Calculated properties

RPBE-D3//r²SCAN+rVV10 predicts that CF3COOH adsorbed on α-cristobalite SiO2(101) with 2.4 OSiMe3 and 2.4 OH per nm² (coverage 0.61 per nm², intact) (remark: not checked against measurements; distant slab atoms move, so it may depend on the cell's size; one of several forms of this termination; at best metastable, as a reacted form is lower in r2SCAN+rVV10) has an adsorption energy (negative if bound) of -0.65 eV.
r²SCAN+rVV10 predicts that HfCp(NMe2)3 adsorbed on fluorinated monoclinic HfO2(-111), with 18.3 F per nm² (coverage 0.76 × 10¹⁴ cm⁻², molecular state) (remark: not checked against measurements; the surface is metastable, as it has a lower form; a bond of the surface opens) has an adsorption energy (negative if bound) of -1.85 eV.
HSE06-D3//r²SCAN+rVV10 predicts that EtNH2 adsorbed on bare Si(100), with buckled dimers (p(2×2)) (coverage 0.85 × 10¹⁴ cm⁻², molecular state) (remark: the same calculation in r2SCAN+rVV10 missed its lab check) has an adsorption energy (negative if bound) of -2.05 eV.
rev-vdW-DF2//r²SCAN+rVV10 predicts that (allyl)(cyclopentadienyl)palladium adsorbed on hydroxylated α-Al2O3(0001), with 15.3 bridging OH per nm² (coverage 0.73 × 10¹⁴ cm⁻², molecular state) (remark: not checked against measurements) has an adsorption energy (negative if bound) of -0.76 eV.